formula & system & functional & remark & result \\
\hline
Ga$_2$O$_3$ with an amorphous structure & O atom (bonded to 3 Ga; 2.75 Å from the defect) at an O vacancy (charge 0; the missing O was bonded to 4 Ga; nearest metals Ga at 1.5 Å, Ga at 1.8 Å, Ga at 2.3 Å, Ga at 2.3 Å and Ga at 3.4 Å) & r2SCAN meta-GGA & not checked against measurements; a learned potential made the glass; with the core hole its sign may differ & initial-state ΔBE(O 1s) vs. the O mean in the defect-free film 0.04 eV; defect-induced initial-state shift in the O 1s binding energy of the same atom 0.11 eV \\
a-InGaZnO (In:Ga:Zn = 4:2:3) & O atom (bonded to 2 In and 2 Zn; 3.31 Å from the defect) at an O vacancy (charge +2; the missing O was bonded to 2 In, 1 Ga and 1 Zn; nearest metals Zn at 2.0 Å, In at 2.3 Å, In at 2.4 Å, Ga at 2.5 Å and Ga at 2.7 Å) & r2SCAN meta-GGA & not checked against measurements; a learned potential made the glass; without the cell's charged background, about 0.2 eV higher per unit of positive charge; with the core hole its sign may differ & initial-state ΔBE(O 1s) vs. the O mean in the defect-free film -0.31 eV; defect-induced initial-state shift in the O 1s binding energy of the same atom 0.15 eV \\
amorphous InGaZnO4 (cooled at 3 K/ps) & O atom (bonded to 1 In, 1 Ga and 2 Zn; 3.92 Å from the defect) at interstitial H (charge +1; as a hydroxyl; nearest metals Ga at 2.5 Å, Zn at 2.7 Å, Zn at 2.7 Å, In at 2.8 Å and Zn at 2.8 Å) & r2SCAN meta-GGA & not checked against measurements; a learned potential made the glass; without the cell's charged background, about 0.2 eV higher per unit of positive charge; with the core hole its sign may differ & initial-state ΔBE(O 1s) vs. the O mean in the defect-free film -0.03 eV; defect-induced initial-state shift in the O 1s binding energy of the same atom 0.10 eV \\
a-In-Zn-O (cation ratio In:Zn = 1:1) & O atom (bonded to 2 In and 2 Zn; 2.80 Å from the defect) at interstitial H (charge -1; as H on metal; nearest metals In at 1.8 Å, In at 2.0 Å, In at 2.9 Å, In at 2.9 Å and In at 3.0 Å) & r2SCAN meta-GGA & not checked against measurements; a learned potential made the glass; usually not the lowest form at this charge; without the cell's charged background, about 0.2 eV higher per unit of positive charge; with the core hole its sign may differ & initial-state ΔBE(O 1s) vs. the O mean in the defect-free film -0.14 eV; defect-induced initial-state shift in the O 1s binding energy of the same atom -0.17 eV \\
a-InGaZnO (In:Ga:Zn = 10:1:1) & O atom (bonded to 2 In and 1 Ga; to 2 In, 1 Ga and 1 Zn without the defect; 3.07 Å from the defect) at an O vacancy holding one H (charge +1; as H on metal; the missing O was bonded to 3 In; nearest metals In at 2.1 Å, In at 2.3 Å, In at 2.4 Å, In at 2.9 Å and Zn at 3.2 Å) & r2SCAN meta-GGA & not checked against measurements; a learned potential made the glass; without the cell's charged background, about 0.2 eV higher per unit of positive charge; with the core hole its sign may differ & initial-state ΔBE(O 1s) vs. the O mean in the defect-free film -0.06 eV; defect-induced initial-state shift in the O 1s binding energy of the same atom 0.17 eV \\
a-In-Ga-O (cation ratio In:Ga = 1:1) & O atom (neighbours Ga at 1.90 Å (which has 4 O), Ga at 1.92 Å (5 O), In at 2.07 Å (5 O)), melt-quench model no. 1, without defects & r2SCAN meta-GGA & not checked against measurements; a learned potential made the glass & initial-state ΔBE(O 1s) vs. the O mean in the defect-free film -0.07 eV \\
a-InGaZnO (In:Ga:Zn = 3:1:2) & O atom (bonded to 3 In and 1 Zn; 3.39 Å from the defect) at an O vacancy holding one H (charge -1; as H on metal; the missing O was bonded to 3 In and 1 Zn; nearest metals In at 1.7 Å, In at 2.1 Å, In at 2.5 Å, In at 2.7 Å and Zn at 3.7 Å) & r2SCAN meta-GGA & not checked against measurements; a learned potential made the glass; it may ionize in a larger cell; metals trap two of the electrons, and in HSE06 such forms are almost never as stable as charge +1; without the cell's charged background, about 0.2 eV higher per unit of positive charge; with the core hole its sign may differ & initial-state ΔBE(O 1s) vs. the O mean in the defect-free film -0.49 eV; defect-induced initial-state shift in the O 1s binding energy of the same atom 0.15 eV \\
a-InGaZnO (In:Ga:Zn = 3:1:1) & O atom (bonded to 3 In and 1 Zn; 3.69 Å from the defect) at an O vacancy (charge +2; the missing O was bonded to 2 In and 2 Zn; nearest metals In at 2.2 Å, In at 2.3 Å, Zn at 2.4 Å, Zn at 2.8 Å and Zn at 3.0 Å) & r2SCAN meta-GGA & not checked against measurements; a learned potential made the glass; without the cell's charged background, about 0.2 eV higher per unit of positive charge; with the core hole its sign may differ & initial-state ΔBE(O 1s) vs. the O mean in the defect-free film -0.16 eV; defect-induced initial-state shift in the O 1s binding energy of the same atom 0.17 eV \\
amorphous In-Ga oxide (In:Ga = 3:1) & O atom (bonded to 2 In and 1 Ga; 3.41 Å from the defect) at interstitial H (charge -1; as a hydroxyl; nearest metals In at 2.5 Å, In at 2.7 Å, In at 2.7 Å, In at 2.7 Å and In at 2.8 Å) & r2SCAN meta-GGA & not checked against measurements; a learned potential made the glass; it may ionize in a larger cell; metals trap two of the electrons, and in HSE06 such forms are almost never as stable as charge +1; without the cell's charged background, about 0.2 eV higher per unit of positive charge; with the core hole its sign may differ & initial-state ΔBE(O 1s) vs. the O mean in the defect-free film -0.41 eV; defect-induced initial-state shift in the O 1s binding energy of the same atom -0.11 eV \\
a-Ga-Zn-O (cation ratio Ga:Zn = 1:2) & O atom (bonded to 2 Ga and 2 Zn; 3.11 Å from the defect) at interstitial H (charge -1; as a hydroxyl; nearest metals Ga at 2.3 Å, Zn at 2.3 Å, Zn at 2.4 Å, Zn at 2.6 Å and Zn at 2.7 Å) & r2SCAN meta-GGA & not checked against measurements; a learned potential made the glass; metals trap two of the electrons, and in HSE06 such forms are almost never as stable as charge +1; includes a lasting rearrangement of the glass; without the cell's charged background, about 0.2 eV higher per unit of positive charge; with the core hole its sign may differ & initial-state ΔBE(O 1s) vs. the O mean in the defect-free film 0.20 eV; defect-induced initial-state shift in the O 1s binding energy of the same atom -0.70 eV \\
a-InGaZnO (In:Ga:Zn = 4:1:1) & O atom (bonded to 4 In; 2.34 Å from the defect) at interstitial H (charge +1; as a hydroxyl; nearest metals In at 2.7 Å, In at 2.7 Å, In at 2.8 Å, In at 3.0 Å and In at 3.1 Å) & r2SCAN meta-GGA & not checked against measurements; a learned potential made the glass; the structure isn't a minimum in HSE06; includes a lasting rearrangement of the glass; without the cell's charged background, about 0.2 eV higher per unit of positive charge; with the core hole its sign may differ & initial-state ΔBE(O 1s) vs. the O mean in the defect-free film 0.16 eV; defect-induced initial-state shift in the O 1s binding energy of the same atom 0.03 eV \\
a-InGaZnO (In:Ga:Zn = 5:1:6) & O atom (neighbours Zn at 1.97 Å (which has 5 O), In at 2.04 Å (6 O), In at 2.15 Å (5 O), Zn at 2.41 Å (5 O)), melt-quench model no. 4, without defects & r2SCAN meta-GGA & not checked against measurements; a learned potential made the glass & initial-state ΔBE(O 1s) vs. the O mean in the defect-free film 0.03 eV \\
a-InGaZnO (In:Ga:Zn = 1:3:2) & O atom (bonded to 1 In and 2 Ga; 2.67 Å from the defect) at an O vacancy holding one H (charge +1; as H on metal; the missing O was bonded to 1 In and 3 Ga; nearest metals Ga at 1.6 Å, Ga at 2.3 Å, In at 2.4 Å, Ga at 2.5 Å and Ga at 3.1 Å) & r2SCAN meta-GGA & not checked against measurements; a learned potential made the glass; without the cell's charged background, about 0.2 eV higher per unit of positive charge; with the core hole its sign may differ & initial-state ΔBE(O 1s) vs. the O mean in the defect-free film -0.12 eV; defect-induced initial-state shift in the O 1s binding energy of the same atom -0.05 eV \\
a-In-Ga-O (cation ratio In:Ga = 2:1) & O atom (bonded to 2 In and 1 Ga; 2.67 Å from the defect) at interstitial H (charge -1; as H on metal; nearest metals In at 1.9 Å, In at 1.9 Å, Ga at 2.5 Å, Ga at 2.6 Å and In at 3.2 Å) & r2SCAN meta-GGA & not checked against measurements; a learned potential made the glass; usually not the lowest form at this charge; includes a lasting rearrangement of the glass; without the cell's charged background, about 0.2 eV higher per unit of positive charge; with the core hole its sign may differ & initial-state ΔBE(O 1s) vs. the O mean in the defect-free film -0.19 eV; defect-induced initial-state shift in the O 1s binding energy of the same atom -0.25 eV \\
a-InGaZnO (In:Ga:Zn = 3:2:1) & O atom (bonded to 1 In and 2 Ga; to 2 In and 1 Ga without the defect; 1.73 Å from the defect) at interstitial H (charge -1; as a hydroxyl; nearest metals Ga at 2.4 Å, Zn at 2.6 Å, In at 2.7 Å, Ga at 2.8 Å and In at 2.9 Å) & r2SCAN meta-GGA & not checked against measurements; a learned potential made the glass; it may ionize in a larger cell; metals trap two of the electrons, and in HSE06 such forms are almost never as stable as charge +1; without the cell's charged background, about 0.2 eV higher per unit of positive charge; with the core hole its sign may differ & initial-state ΔBE(O 1s) vs. the O mean in the defect-free film -0.28 eV; defect-induced initial-state shift in the O 1s binding energy of the same atom 0.06 eV \\
amorphous In-Ga-Zn oxide (In:Ga:Zn = 2:2:1) & O atom (bonded to 1 In, 1 Ga and 2 Zn; 3.51 Å from the defect) at interstitial H (charge -1; as H on metal; nearest metals Ga at 1.6 Å, Ga at 2.4 Å, Zn at 2.5 Å, Zn at 3.0 Å and In at 3.5 Å) & r2SCAN meta-GGA & not checked against measurements; a learned potential made the glass; usually not the lowest form at this charge; includes a lasting rearrangement of the glass; without the cell's charged background, about 0.2 eV higher per unit of positive charge; with the core hole its sign may differ & initial-state ΔBE(O 1s) vs. the O mean in the defect-free film 0.65 eV; defect-induced initial-state shift in the O 1s binding energy of the same atom -0.18 eV \\
a-InGaZnO (In:Ga:Zn = 5:1:3) & O atom (bonded to 2 In and 2 Zn; 3.37 Å from the defect) at an O vacancy (charge 0; the missing O was bonded to 2 In and 1 Zn; nearest metals In at 1.4 Å, In at 2.1 Å, Zn at 2.2 Å, In at 3.2 Å and Zn at 3.3 Å) & r2SCAN meta-GGA & not checked against measurements; a learned potential made the glass; with the core hole its sign may differ & initial-state ΔBE(O 1s) vs. the O mean in the defect-free film 0.22 eV; defect-induced initial-state shift in the O 1s binding energy of the same atom 0.03 eV \\
a-InGaZnO (In:Ga:Zn = 1:1:2) & O atom (bonded to 2 Ga and 2 Zn; 3.40 Å from the defect) at interstitial H (charge -1; as H on metal; nearest metals Zn at 1.6 Å, Zn at 1.9 Å, Zn at 2.6 Å, Ga at 2.8 Å and Zn at 3.2 Å) & r2SCAN meta-GGA & not checked against measurements; a learned potential made the glass; usually not the lowest form at this charge; without the cell's charged background, about 0.2 eV higher per unit of positive charge; with the core hole its sign may differ & initial-state ΔBE(O 1s) vs. the O mean in the defect-free film 1.24 eV; defect-induced initial-state shift in the O 1s binding energy of the same atom -0.13 eV \\
a-Ga-Zn-O (cation ratio Ga:Zn = 5:1) & O atom (bonded to 3 Ga; 2.48 Å from the defect) at an O vacancy (charge 0; the missing O was bonded to 3 Ga; nearest metals Ga at 1.6 Å, Ga at 1.6 Å, Ga at 2.3 Å, Ga at 3.3 Å and Ga at 3.7 Å) & r2SCAN meta-GGA & not checked against measurements; a learned potential made the glass; with the core hole its sign may differ & initial-state ΔBE(O 1s) vs. the O mean in the defect-free film -0.14 eV; defect-induced initial-state shift in the O 1s binding energy of the same atom 0.38 eV \\
a-InGaZnO (In:Ga:Zn = 2:1:1) & O atom (bonded to 1 Ga and 3 Zn; 3.33 Å from the defect) at an O vacancy holding two H (charge +2; as one H on metal and a hydroxyl; the missing O was bonded to 2 Ga and 1 Zn; nearest metals Ga at 1.8 Å, Ga at 1.9 Å, Zn at 2.1 Å, Ga at 2.5 Å and Ga at 3.7 Å) & r2SCAN meta-GGA & not checked against measurements; a learned potential made the glass; without the cell's charged background, about 0.2 eV higher per unit of positive charge; with the core hole its sign may differ & initial-state ΔBE(O 1s) vs. the O mean in the defect-free film 0.08 eV; defect-induced initial-state shift in the O 1s binding energy of the same atom -0.01 eV \\
In$_2$O$_3$ with an amorphous structure & O atom (neighbours In at 2.07 Å (which has 4 O), In at 2.11 Å (5 O), In at 2.17 Å (6 O); 2.59 Å from the defect) at an O vacancy holding one H (charge +1; as H on metal; the missing O was bonded to 3 In; nearest metals In at 1.9 Å, In at 2.3 Å, In at 2.4 Å, In at 3.4 Å and In at 4.0 Å) & r2SCAN meta-GGA & not checked against measurements; a learned potential made the glass; without the cell's charged background, about 0.2 eV higher per unit of positive charge; with the core hole its sign may differ & initial-state ΔBE(O 1s) vs. the O mean in the defect-free film -0.04 eV; defect-induced initial-state shift in the O 1s binding energy of the same atom 0.56 eV \\
a-Ga-Zn-O (cation ratio Ga:Zn = 1:5) & O atom (neighbours Zn at 1.92 Å (which has 3 O), Zn at 1.95 Å (4 O), Zn at 2.01 Å (4 O), Zn at 2.20 Å (4 O)), melt-quench model no. 2, without defects & r2SCAN meta-GGA & not checked against measurements; a learned potential made the glass & initial-state ΔBE(O 1s) vs. the O mean in the defect-free film 0.47 eV \\
a-InGaZnO (In:Ga:Zn = 2:1:2) & O atom (bonded to 1 In and 2 Ga; 2.96 Å from the defect) at an O vacancy holding one H (charge -1; as H on metal; the missing O was bonded to 1 In, 1 Ga and 1 Zn; nearest metals Ga at 1.9 Å, Zn at 1.9 Å, In at 2.2 Å, In at 3.5 Å and Ga at 3.5 Å) & r2SCAN meta-GGA & not checked against measurements; a learned potential made the glass; it may ionize in a larger cell; metals trap two of the electrons, and in HSE06 such forms are almost never as stable as charge +1; without the cell's charged background, about 0.2 eV higher per unit of positive charge; with the core hole its sign may differ & initial-state ΔBE(O 1s) vs. the O mean in the defect-free film 0.21 eV; defect-induced initial-state shift in the O 1s binding energy of the same atom 0.06 eV \\
a-In-Zn-O (cation ratio In:Zn = 1:2) & O atom (neighbours Zn at 2.02 Å (which has 5 O), Zn at 2.13 Å (5 O), In at 2.17 Å (5 O), In at 2.19 Å (5 O); 2.45 Å from the defect) at an O vacancy (charge 0; the missing O was bonded to 2 In and 3 Zn; nearest metals Zn at 2.0 Å, In at 2.0 Å, Zn at 2.1 Å, In at 2.2 Å and Zn at 2.5 Å) & r2SCAN meta-GGA & not checked against measurements; a learned potential made the glass; it may ionize in a larger cell; with the core hole its sign may differ & initial-state ΔBE(O 1s) vs. the O mean in the defect-free film 0.04 eV; defect-induced initial-state shift in the O 1s binding energy of the same atom 0.31 eV \\